Computed values

MnFe3B5 [Cmcm] by DFT (r2SCAN) → bulk modulus B 234 GPa
Mn2GeVTe2 [Cmcm], (1 0 0) surface plane by r2SCAN+rVV10 → work function Φ 4.52 eV
Co6NiPd [Fm-3m], double counting: fixed, bands: r2scan, kelvin: 600 by r2SCAN+DMFT at 600 K with a fixed double counting → magnetic-ion share of the DMFT DOS at the gap edge where that share is smaller (0 if gapless or if a wide band sets the gap) 0.00 %
NiCr2ZrO6 [P2/c] by r2SCAN+U+rVV10 → largest site-resolved magnetic moment 2.39 μB, magnetisation μ0M 0.00 T, magnetic energy difference ΔE = E_other − EFM (lowest-energy other order) -38 meV per magnetic atom